First-principles data

AlPO₄ (aluminium phosphate) (I4̄), (001) biaxial strain, ε = -1.5%
functional: DFT (LDA)
E(ε) − E(0): 0.565 meV per atom
average in-plane normal stress (+ tensile, − compressive): -0.421 GPa

GaNbO4 (C2/m)
functional: DFT (LDA)
electron effective mass m*: 1.57 m₀

Na6MnAs3P (P63mc)
functional: DFT-PBE
a-axis length: 9.367 Å
c lattice constant: 7.064 Å

trigonal Te (P3221), +1.6% uniaxial strain along [1-100], other dimensions held
functional: revPBE
remark: doubtful: the differences between the cells may be largely numerical noise or rounding
lowest optical-branch frequency at the BZ center (negative for an imaginary mode): 83.12 cm^-1

CsReN₂F₂ (C2/c), uniaxial [100] strain of +2%
functional: DFT-PBEsol
average volume per atom: 18.9 Å3/atom

Sc₂GeTiO₇ (Cm)
functional: DFT (r2SCAN)
remark: doubtful
electron effective mass m*: 3.11 m₀

BaPtP (P213)
functional: DFT-PBEsol
formation energy from the elements: -1.11 eV/atom

Ti₂WCu₃ (P3m1), at 15 GPa
functional: PET-MAD-S 1.6 (machine-learned potential)
average volume per atom: 13.0 Å3/atom